With r2SCAN with HSE06 band edges, we obtain for a Pd atom occupying a B lattice site (Pd_{B}) in Al₇BN₈ in Cm, No. 8 (chemically ordered alloy) a lowest stable charge of -3 e.
With r2SCAN molecular dynamics, we obtain for the recoil ejection of Si from the surface of dimerized Si₀.₅Ge₀.₅(100) (2×1) with one H adsorbed on every dimer atom (kick along the outward normal to the Si atom, which has 3 Si-Ge and 1 Si-Si bonds to the surface and lies 2.69 Å below the highest atom, 1.22 nm² cell at 0 K) (remark: not checked against measurements; it probably has to squeeze past another atom) a threshold recoil energy of 11.3 eV and a ratio of the threshold recoil energy to the frozen-atom removal energy of 1.33.